molybdenum (space group Im-3m), cleavage through a sheet of Ta on Mo sites in the (100) plane, 2.52 Ta per nm² or 1 per 4 primitive cells of the plane, neutral cell, cut between atomic planes 1.58 Å apart / RPBE on rescaled r2SCAN geometries (remark: the same calculation in r2SCAN missed its lab check; may be of another magnetic state) / change in the relaxed work of separation per Ta atom (its segregation energy from the crystal to the new surface, negative if it embrittles) 0.26 eV / relative change in the relaxed work of separation (from the pure crystal's) 1.7 %